Calculated properties

Calculations on butylphosphonic acid adsorbed on TiN(111) + 1 ML O (next-layer N sites) + 1/3 ML H (on O) (0.93 nm² periodic slab model) with r2SCAN+rVV10 (remark: not checked against measurements) yield a molecular adsorption energy (negative if bound) of -1.62 eV.
With RPBE//r2SCAN+rVV10, we obtain for (diisopropylamino)silane adsorbed on clean (111) surface of copper (0.88 nm² periodic slab model) (remark: not checked against measurements) a molecular adsorption energy (negative if bound) of 0.82 eV.
Calculations on dicarbonyl(methylcyclopentadienyl)(nitrosyl)molybdenum adsorbed on a full inhibitor layer of butanethiol (bound by BuSH → C4H9S* + ½ H2; 5.9 per nm²), less one molecule per cell, on clean (110) surface of molybdenum (1.54 nm² periodic slab model) with r2SCAN+rVV10 (remark: not checked against measurements; it binds more strongly between the inhibitors) yield a molecular adsorption energy (negative if bound) of -0.61 eV.
With optB88-vdW//r2SCAN+rVV10, we obtain for SiHCl3 adsorbed on Cl/Si0.5Ge0.5(100)-(2×1) (two Cl per dimer, one on each atom) (1.22 nm² periodic slab model) (remark: not checked against measurements; one random arrangement of the alloy) a molecular adsorption energy (negative if bound) of -0.37 eV.
With r2SCAN+rVV10, we obtain for MoO2Cl2 adsorbed on a full inhibitor layer of pivalic acid (bound by tBuCOOH + OH* → C5H9O2* + H2O; 3.6 per nm²), less one molecule per cell, on a-Al2O3 slab with 7.2 surface OH per nm² (1.11 nm² periodic slab model) (remark: not checked against measurements; one patch of a glass that a learned potential made; the slab has a lower form) a molecular adsorption energy (negative if bound) of -1.14 eV.
With r2SCAN+rVV10, we obtain for tetrakis(dimethylamido)zirconium adsorbed on a full inhibitor layer of (dimethylamino)trimethylsilane (bound by SiMe3(NMe2) + H* → SiC3H9* + C2H7N; 2.8 per nm²) on a-SiO2 slab with 4.1 surface OH per nm² (1.45 nm² periodic slab model) (remark: not checked against measurements; one patch of a glass that a learned potential made; the slab has a lower form) a molecular adsorption energy (negative if bound) of -0.74 eV.
Calculations on TiCl4 adsorbed on a full inhibitor layer of acetic acid (bound by AcOH → C2H3O2* + ½ H2; 7.6 per nm²), less one molecule per cell, on bare Ru(0001) (1.57 nm² cell) with optB88-vdW//r2SCAN+rVV10 (remark: not checked against measurements) yield a molecular adsorption energy (negative if bound) of -0.74 eV.
Calculations on tetrakis(dimethylamido)hafnium adsorbed on W(110) surface covered by half a monolayer of oxygen on triply coordinated sites in a (2×1) pattern (1.13 nm² periodic slab model) with rev-vdW-DF2//r2SCAN+rVV10 (remark: not checked against measurements; the adsorbed molecule has a nearly broken bond) yield a molecular adsorption energy (negative if bound) of -2.46 eV.
Calculations on bis(cyclopentadienyl)ruthenium adsorbed on a full inhibitor layer of acetic acid (bound by AcOH + NH2* → C2H3O2* + NH3; 4.3 per nm²), less one molecule per cell, on amorphous Si3N4, surface groups: 4.3 NH2/nm² + 4.3 NH/nm² (1.16 nm² periodic slab model) with rev-vdW-DF2//r2SCAN+rVV10 (remark: not checked against measurements; one patch of a glass that a learned potential made; the slab has a lower form) yield a molecular adsorption energy (negative if bound) of -0.68 eV.
With ωB97M-V//r2SCAN+rVV10, we obtain for bis(cyclopentadienyl)ruthenium adsorbed on AlN(0001) slab in which three of every four top aluminum atoms carry NH2 and the fourth carries NH3 (1.00 nm² periodic slab model) (remark: not checked against measurements; the polar slab has an unscreened field) a molecular adsorption energy (negative if bound) of -0.65 eV.
Calculations on tetrakis(dimethylamido)hafnium adsorbed on a full inhibitor layer of (dimethylamino)trimethylsilane (bound by SiMe3(NMe2) → SiC5H14N* + ½ H2; 2.0 per nm²), less one molecule per cell, on clean (0001) surface of cobalt (1.47 nm² periodic slab model) with optB88-vdW//r2SCAN+rVV10 (remark: not checked against measurements) yield a molecular adsorption energy (negative if bound) of -1.37 eV.
Calculations on HfI4 adsorbed on a full inhibitor layer of ethanol (bound by EtOH + OH* → C2H5O* + H2O; 5.9 per nm²) on a-HfO2 slab with 6.7 surface OH per nm² (1.19 nm² periodic slab model) with ωB97M-V//r2SCAN+rVV10 (remark: not checked against measurements; one patch of a glass that a learned potential made) yield a molecular adsorption energy (negative if bound) of -0.87 eV.